{"formula": "TiNiSi2", "sg": "Pmmn, No. 59", "case": "neutral titanium-site vacancy, 32-atom simulation cell, with respect to the elemental phases", "xc": "PET-OMat-S (machine-learned potential)", "energy of formation [eV]": 1.48}
{"formula": "CSi3", "sg": "R3m, No. 160", "case": "(11-20) face, 6.7 Å slab", "xc": "WC", "remark": "doubtful: it includes the strain energy of another functional's geometry", "γ_surf [J m⁻²]": 1.17}